Crystal	Space group	Case	Functional	Work function [eV]
C1 La5 S4	-	(110) slab, about 13 Å thick ({210} on the underlying cubic axes)	PBEsol	2.48
zirconium monosulfide	-	(100) slab, about 9 Å thick, with Te for the outermost S	rVV10	4.11
Ga6 Ir4 Y1	-	(001) slab, about 9 Å thick (on the ordered crystal's own axes), with Ge for the outermost Ga	r²SCAN	5.02
Ag1 Au2 Cu1 Sn2(010) surface	Cmme	19.9 Å film	HSEsol	4.67
Hf2Mo3Ge4	P21/c	(100) surface, 12.8 Å film	r²SCAN	4.55
Ba2SrAg	R3m	(11-20) surface, 6.8 Å film	PBEsol	2.56
Al1 Cu4 Zn1(010) surface	C2/m	3.5 Å film	LDA	4.56
La1 Rh4 Sn6(001) surface	I-42m	9.6 Å film	r2SCAN+SOC	4.59
ScZrZn2	Fm-3m	(110) surface, 4.7 Å film	PBEsol	3.56
Ba1 P1 Ru1 Zn1(100) surface	P4/nmm	4.0 Å film	BEEF-vdW	3.51
Sn1 Ti5	-	(100) slab, about 8 Å thick	BEEF-vdW	4.14
Ru1 V8(110) surface	I4/mmm	6.3 Å film	r²SCAN	4.89